Simulation summary

Formula & Symmetry & Theory & net spin moment [μB/atom] \\
\hline
YInO3 & P63cm & DFT-r2SCAN & 0.00 \\
Hf3RuOs2 & P-3m1 & DFT-r2SCAN & 0.00 \\
NaCaGa$_{3}$P$_{4}$ & Pmm2 & DFT-r2SCAN & 0.00 \\
Ca$_{6}$As$_{2}$Se$_{3}$ & C2/m & r²SCAN+rVV10 & 0.00 \\
BaBi2Co2O8 & R-3 & r²SCAN+U & 0.00 \\
MgAl$_{38}$SiSb$_{40}$ & P$\bar{4}$2m & r²SCAN+rVV10 & 0.00 \\
Cd$_{2}$GeTe$_{2}$Se & R3m & r²SCAN+rVV10 & 0.00 \\
Ca$_{2}$Th$_{2}$N$_{3}$ & R$\bar{3}$m & optB86b-vdW & 0.00 \\